DFT results

WC gives Mg$_{2}$BiAsP$_{2}$ (No. 1) (remark: doubtful: it includes the strain energy of another functional's geometry) a mixing enthalpy with respect to C2 Mg$_{2}$AsP$_{3}$ and C2 Mg$_{2}$Bi$_{3}$As of 20.50 meV atom⁻¹.